Simulation summary

Interstitial N paired with W substituting for Mo in cubic Mo (molybdenum) (Im-3m, #229) (108-site supercell, pair separation 1.94 Å, 4 common host neighbors, N coordinated by 5 Mo) was studied in DFT (r2SCAN) (remark: not checked against measurements), where its pair binding energy (positive when binding is favorable) equals -0.106 eV.
A pair of substitutional Si and Ti atoms on the Cu sublattice of cubic Cu (copper) (Fm-3m, #225) (cell with 108 lattice sites, actual separation 4.43 Å, nominal site separation 4.37 Å, 2 mutual host neighbours) was studied in RPBE on rescaled r²SCAN geometries (remark: the same calculation in r2SCAN missed its lab check on indium's pairs in Cu and Ag), where its pair binding energy (positive when binding is favorable) equals 0.026 eV.